When MoI4 + SiCl3 → MoI3 + SiCl3I (abstraction, gas phase) is calculated with ωB97M-V//ωB97X-D3(BJ) (remark: this method missed its lab check on transition metals' reaction enthalpies), the enthalpy of reaction at 298 K is -108.1 kJ mol⁻¹, the ΔG_r at 1 bar and 100 °C is -111.6 kJ mol⁻¹, the ΔG_r at 1 bar and 200 °C is -113.1 kJ mol⁻¹, the ΔG_r at 1 bar and 300 °C is -114.6 kJ mol⁻¹ and the ΔG_r at 1 bar and 400 °C is -116.2 kJ mol⁻¹.